Computed values

Formula  Symmetry  Case  Theory  Defect formation enthalpy ΔH<sub>f</sub> [eV]
ZnCu<sub>8</sub>Mg<sub>3</sub>  Cm  neutral Cu monovacancy (V<sub>Cu</sub>) (site 5 of 6), 36-atom supercell, referenced to the pure elements  GGA-PBEsol  1.12